Calculations on a (10-10) film of ScPd2Sn (about 12 Å thick (on the ordered crystal's own axes), with Ag for the outermost Pd) with DFT-HSE06 yield a workfunction of 3.66 eV.
Calculations on the (10-10) facet of Ag1 In1 (P6/mmm, #191) (8.2 Å slab) with DFT-r2SCAN (remark: doubtful) yield a workfunction of 4.10 eV.
Calculations on a P substitutional on S in a sheet of niobium disulfide (NbS2) (1 of 24 replaced) with r2SCAN+SOC (remark: doubtful) yield a workfunction of 5.50 eV.
With vdW-DF, we obtain for the (100) facet of Au3 In4 Sn2 (I-4m2, #119) (7.0 Å slab) (remark: doubtful: the cell's symmetry or starting geometry may have kept it from a lower structure) a workfunction of 4.08 eV.